Cd1 Li1 Se3 Tl1 in Cm, No. 8 | r2SCAN+rVV10 shifted to the HSE06 gap | refractive index at 589 nm (along b): 2.94 | refractive index at 589 nm (at 25° from a): 3.02 | refractive index at 589 nm (at 50° from c): 3.05
Bi2 Cs2 Se5 Zn1 in Pnma, No. 62 | r2SCAN shifted to the HSE06 gap+SOC | refractive index at 589 nm (along a): 3.08 | refractive index at 589 nm (along b): 3.75 | refractive index at 589 nm (along c): 3.61
SrCo2(PO4)2·2H2O in C2/m | r2SCAN+U shifted to the HSE06 gap | refractive index at 589 nm (along b): 1.69 | refractive index at 589 nm (at 24° from a): 1.70 | refractive index at 589 nm (at 49° from c): 1.73
Au1 Bi1 Se2 in R-3m, No. 166 | r2SCAN+rVV10 shifted to the HSE06 gap | refractive index at 589 nm (across c): 4.00 | refractive index at 589 nm (along c): 3.86
I6 In1 Ti2 in C2, No. 5 | r2SCAN+U+rVV10 shifted to the HSE06 gap | refractive index at 589 nm (at 34° from a): 2.24 | refractive index at 589 nm (at 34° from c): 2.35 | refractive index at 589 nm (along b): 2.45
Ca1 O10 Si4 V1 in P4/ncc, No. 130 | r2SCAN+U shifted to the HSE06 gap | refractive index at 589 nm (across c): 1.62 | refractive index at 589 nm (along c): 1.64
C24H30N6O6S2 in P-1 | r2SCAN+rVV10 shifted to the HSE06 gap | refractive index at 589 nm (at 22° from b): 1.64 | refractive index at 589 nm (at 21° from a): 1.89 | refractive index at 589 nm (at 15° from c): 2.11
C10H6Cl4CuF2N2 in P-1 | r2SCAN+rVV10 shifted to the HSE06 gap | refractive index at 589 nm (at 40° from a): 1.62 | refractive index at 589 nm (at 47° from c): 1.83 | refractive index at 589 nm (at 41° from b): 1.87
ordered Cs$_{0.25}$Na$_{0.75}$I in Cmmm, No. 65 | r2SCAN shifted to the HSE06 gap+SOC | refractive index at 589 nm (along a): 1.87 | refractive index at 589 nm (along b): 1.86 | refractive index at 589 nm (along c): 1.85
K2PbMgO4 in P2/m | r2SCAN shifted to the HSE06 gap | refractive index at 589 nm (at 30° from c): 1.91 | refractive index at 589 nm (along b): 1.98 | refractive index at 589 nm (at 14° from a): 2.08
Ba2 La1 O6 Ru1 in C2/m, No. 12 | r2SCAN shifted to the HSE06 gap | refractive index at 589 nm (along b): 2.33 | refractive index at 589 nm (along c): 2.35 | refractive index at 589 nm (perpendicular to the bc plane): 2.38
Cl1 N1 Zn2 in Pna2$_{1}$, No. 33 | r2SCAN shifted to the HSE06 gap | refractive index at 589 nm (along a): 2.05 | refractive index at 589 nm (along b): 2.09 | refractive index at 589 nm (along c): 2.09
As2 Na1 Nb1 O7 in P1, No. 1 | r2SCAN shifted to the HSE06 gap | refractive index at 589 nm (at 37° from b): 1.84 | refractive index at 589 nm (at 34° from a): 1.97 | refractive index at 589 nm (at 40° from c): 2.00
ordered RbGa$_{0.5}$Al$_{0.5}$Se$_{2}$ in Fddd, No. 70 | r2SCAN+rVV10 shifted to the HSE06 gap | refractive index at 589 nm (along a): 2.23 | refractive index at 589 nm (along b): 2.12 | refractive index at 589 nm (along c): 2.12
Cs2 Na2 Se4 Th1 in C2/m, No. 12 | r2SCAN+rVV10 shifted to the HSE06 gap | refractive index at 589 nm (at 11° from c): 2.21 | refractive index at 589 nm (at 31° from a): 2.31 | refractive index at 589 nm (along b): 2.33
B2 Ba1 Be2 F2 O6 Zn1 in P-3, No. 147 | r2SCAN shifted to the HSE06 gap | refractive index at 589 nm (across c): 1.69 | refractive index at 589 nm (along c): 1.65
MgRhOsO6 in P42nm | r2SCAN shifted to the HSE06 gap | refractive index at 589 nm (across c): 2.51 | refractive index at 589 nm (along c): 2.50
F9 O3 V4 in P1, No. 1 | r2SCAN+U shifted to the HSE06 gap | refractive index at 589 nm (at 33° from a): 1.95 | refractive index at 589 nm (at 49° from b): 2.01 | refractive index at 589 nm (at 41° from b): 2.27
Cu1 O4 Ra2 Sc1 in P4/mmm, No. 123 | r2SCAN shifted to the HSE06 gap | refractive index at 589 nm (across c): 2.11 | refractive index at 589 nm (along c): 2.15
Ce1 Cu1 Fr1 S3 in Cmcm, No. 63 | r2SCAN+rVV10 shifted to the HSE06 gap | refractive index at 589 nm (along a): 3.32 | refractive index at 589 nm (along b): 2.42 | refractive index at 589 nm (along c): 3.45
B9 Hg1 Rb2 Se9 in P-1, No. 2 | r2SCAN shifted to the HSE06 gap | refractive index at 589 nm (at 40° from b): 2.09 | refractive index at 589 nm (at 51° from b): 2.29 | refractive index at 589 nm (at 37° from a): 2.32
K2 P2 S7 Sc1 in P-1, No. 2 | r2SCAN+rVV10 shifted to the HSE06 gap | refractive index at 589 nm (at 41° from b): 2.18 | refractive index at 589 nm (at 52° from c): 2.30 | refractive index at 589 nm (at 40° from a): 2.33
Fr2PBr5 in I4mm | r2SCAN+rVV10 shifted to the HSE06 gap | refractive index at 589 nm (across c): 2.18 | refractive index at 589 nm (along c): 1.87
C10H16Cl2N4O3 in P-1 | r2SCAN+rVV10 shifted to the HSE06 gap | refractive index at 589 nm (at 26° from a): 1.53 | refractive index at 589 nm (at 38° from b): 1.83 | refractive index at 589 nm (at 52° from c): 2.23
BaGe7N10 in Pc | r2SCAN shifted to the HSE06 gap | refractive index at 589 nm (at 32° from c): 2.13 | refractive index at 589 nm (along b): 2.14 | refractive index at 589 nm (at 16° from a): 2.17
NaGdRe4O16·4H2O in P-4n2 | r2SCAN shifted to the HSE06 gap | refractive index at 589 nm (across c): 1.86 | refractive index at 589 nm (along c): 1.84
S4 Si1 Sn2 in P2$_{1}$/m, No. 11 | r2SCAN+rVV10 shifted to the HSE06 gap | refractive index at 589 nm (nearly perpendicular to the bc plane): 3.01 | refractive index at 589 nm (at 4° from c): 3.15 | refractive index at 589 nm (along b): 3.28
C$_{7}$H$_{8}$O in P2$_{1}$, No. 4 | r2SCAN+rVV10 shifted to the HSE06 gap | refractive index at 589 nm (along b): 1.70 | refractive index at 589 nm (at 29° from a): 1.72 | refractive index at 589 nm (at 29° from c): 1.85
Mg(ClO$_{3}$)$_{2}$·2H$_{2}$O in P2$_{1}$/c, No. 14 | r2SCAN+rVV10 shifted to the HSE06 gap | refractive index at 589 nm (along b): 1.53 | refractive index at 589 nm (at 14° from a): 1.66 | refractive index at 589 nm (at 21° from c): 1.69
At3 Fr2 Rb1 in P-3m1, No. 164 | r2SCAN shifted to the HSE06 gap+SOC | refractive index at 589 nm (across c): 1.90 | refractive index at 589 nm (along c): 1.91
Cl12 Ge1 Rb4 Rh1 in P4/mmm, No. 123 | r2SCAN+rVV10 shifted to the HSE06 gap | refractive index at 589 nm (across c): 2.45 | refractive index at 589 nm (along c): 1.89
Bi1 Cl2 F1 in Immm, No. 71 | r2SCAN+rVV10 shifted to the HSE06 gap | refractive index at 589 nm (along a): 2.29 | refractive index at 589 nm (along b): 1.86 | refractive index at 589 nm (along c): 2.14